amorphous mixed oxide of indium, gallium and zinc in the atomic proportions 1:1:2, In atom (neighbours O at 2.06, 2.07, 2.08, 2.17 and 2.23 Å; nearest metal Ga at 3.05 Å; 2.83 Å from the defect) at an O vacancy holding two H (charge +1; as two H on metals; the missing O was bonded to 1 In and 3 Zn; nearest metals Zn at 1.8 Å, Zn at 2.1 Å, In at 2.1 Å, Zn at 2.6 Å and Zn at 3.5 Å) by r2SCAN (remark: a learned potential made the glass; this form is never the stable one in HSE06) -> net s spin on the atom (in its PAW sphere) -0.001 electrons, net p spin on the atom (in its PAW sphere) -0.001 electrons, net d spin on the atom (in its PAW sphere) 0.000 electrons
amorphous Ga-Zn oxide (Ga:Zn = 5:1), Ga atom (neighbours O at 1.82, 1.87, 1.94 and 1.97 Å; nearest metal Ga at 2.84 Å; 1.64 Å from the defect) at an O vacancy holding one H (charge 0; as H on metal; the missing O was bonded to 3 Ga; nearest metals Ga at 1.6 Å, Ga at 1.7 Å, Ga at 1.9 Å, Zn at 3.2 Å and Ga at 3.3 Å) by LAK on r2SCAN geometries (remark: a learned potential made the glass; this form is never the stable one in HSE06) -> net s spin on the atom (in its PAW sphere) 0.034 electrons, net p spin on the atom (in its PAW sphere) 0.034 electrons, net d spin on the atom (in its PAW sphere) 0.013 electrons
low-density non-crystalline InGaZnO4 (mass density 5.53 g/cm³), Ga atom (neighbours O at 1.82, 1.82 and 1.87 Å; nearest metal In at 2.97 Å; 1.96 Å from the defect) with the most spin in its sphere at an O vacancy (charge +1; the missing O was bonded to 2 In and 1 Ga; nearest metals In at 2.0 Å, Ga at 2.0 Å, In at 2.7 Å, Ga at 2.9 Å and Zn at 3.3 Å) by LAK on r2SCAN geometries (remark: a learned potential made the glass; this form is never the stable one in HSE06) -> net s spin on the atom (in its PAW sphere) 0.048 electrons, net p spin on the atom (in its PAW sphere) 0.075 electrons, net d spin on the atom (in its PAW sphere) 0.013 electrons
amorphous mixed oxide of indium, gallium and zinc in the atomic proportions 2:1:3, Zn atom (neighbours O at 1.90, 1.92 and 1.94 Å; nearest metal In at 2.64 Å; 3.81 Å from the defect) at an O vacancy (charge +1; the missing O was bonded to 3 In and 1 Zn; nearest metals In at 2.3 Å, In at 2.4 Å, Zn at 2.5 Å, In at 2.8 Å and Ga at 3.0 Å) by LAK on r2SCAN geometries (remark: a learned potential made the glass; this form is never the stable one in HSE06) -> net s spin on the atom (in its PAW sphere) 0.005 electrons, net p spin on the atom (in its PAW sphere) 0.035 electrons, net d spin on the atom (in its PAW sphere) 0.033 electrons